DFT results

[DFT-PBE] CsLaS2 (space group R-3m), +4.5% shear strain between [0001] and [1-100]: mean nearest-neighbour distance = 3.045 Å, minimum distance from La to its nearest neighbors = 2.909 Å, distance from La to its farthest first-shell neighbor = 2.938 Å
[PET-OMat-S (machine-learned potential)] VTaTe4 (space group P2/m) (remark: doubtful: it relaxed to a cell whose proportions differ from the given one's by over 8%): bulk modulus B = 15 GPa
[DFT (LDA)] LiInSe2 (space group Pna21): CBM effective mass = 0.21 mₑ
[PBE+U] Eu2Pd3P5 (space group Ibam): formation energy from the elements = -0.70 eV per atom
[PET-OMat-S (machine-learned potential)] RuPt2 (space group Immm): formation energy from the elements = 0.02 eV per atom
[DFT-PBE] cesium trichlorotitanate(III) (space group P63/mmc), -1.5% biaxial strain in the (0001) plane (remark: doubtful: the k-mesh, or the interpolation on it, may be too coarse): total magnetic moment per atom = 0.23 μB/atom
[DFT (LDA)] InPS4 (space group I-4): formation energy from the elements = -0.46 eV per atom
[DFT-r2SCAN] infinite-layer CaCuO2: DOS near EF (about ±0.2 eV) = 0.166 states/eV per atom, ⟨vF⟩ = 6.947 10⁵ m/s